Calculated properties

DFT-HSE06 predicts that B2LaN2Sb2Y (P4mm) has a calculated band gap of 0.00 eV.

DFT-HSE06 gives B3 AlSb (+2% biaxial strain in the (111) plane) a calculated band gap of 1.43 eV. Measurements on unstrained AlSb (sphalerite, F-43m) find a band gap of 1.6 eV (298 K).

vdW-DF3-opt1 gives KAlSe2 (C2) a calculated band gap of 2.66 eV.

DFT-HSE06 gives BSi2Zr6 (P-62m) (on the lattice of Ti6BSi2) a calculated band gap of 0.00 eV.

GW (G0W0@HSE06) gives SrLa2S2F4 (I4/mmm) (-0.5% biaxial strain in the (001) plane) a calculated band gap of 3.59 eV.

DFT-HSE06 predicts that Si2TaZn (P4/mmm) has a calculated band gap of 0.00 eV.

HSE12 gives GeMn2Pt (P4/mmm) (-3.6% uniaxial strain along [100]) a calculated band gap of 0.00 eV.

DFT-HSE06 gives In2Sc2TiZr (P-3m1) a calculated band gap of 0.00 eV.

DFT-HSE06 predicts that AsKLi2 (Pmmn) has a calculated band gap of 1.36 eV.

PBEsol+D3(BJ)+SOC predicts that KRbS4Sb2 (C2) (+1.6% biaxial strain in the (001) plane, other dimensions held) has a calculated band gap of 1.66 eV.

HISS gives Ga2Al5P4As3 (R3m) (on the lattice of Ga2Al5P4Sb3) a calculated band gap of 1.92 eV.

CAM-B3LYP predicts that Al2As7In5 (R3m) has a calculated band gap of 3.09 eV.